Calculated properties

With vdW-DF, we obtain for germanium (Ge) [R-3m] (remark: doubtful) a mean density of states in a window of roughly ±0.4 eV centred on EF of 0.645 states/eV per atom and a highest phonon frequency at q = 0 for the cell used in the calculation of 137.0 cm⁻¹.
With r2SCAN+D3(BJ), we obtain for Pt₃S₄O₂ [R3] a volume of 16.0 Å^3/atom.
Calculations on ZnHgS₂ [P3m1] with PET-OMAD-S (machine-learned potential) (remark: without LO-TO splitting) yield a top zone-centre optical mode of 324 cm⁻¹.
With rVV10, we obtain for InAlRaBr₆ [R3] a calculated electronic band gap of 2.79 eV.
Calculations on InCu₃Ba [I4mm] (at the lattice parameters of BaAg₃In) with HSE06 yield a calculated electronic band gap of 0.00 eV.
Calculations on MnFeAl2 [P4/mmm] (+1% biaxial strain in the (100) plane) with HSE06 (remark: without LO-TO splitting) yield a top zone-centre optical mode of 318 cm⁻¹.
With optB88-vdW, we obtain for Mo₂TiTa [Cmmm] (at the lattice parameters of TaWMo₂) a mean density of states in a window of roughly ±0.2 eV centred on EF of 1.136 states/eV per atom and an average Fermi velocity of 4.056 10⁵ m/s.
With HSE06, we obtain for Sn₂Hg₂CaSr [P3m1] (remark: without LO-TO splitting) a top zone-centre optical mode of 175 cm⁻¹.